DFT results

We ran HSE06 on r2SCAN geometries on an O atom (bonded to 1 Ga and 2 Zn at 1.83 to 1.96 Å) in low-density non-crystalline InGaZnO4 (mass density 5.24 g/cm³) (undefected host, quenched structure no. 8) (remark: such values missed their lab check; a learned potential made the glass) and found that its ¹⁷O QCC (C_Q) is 4.95 MHz.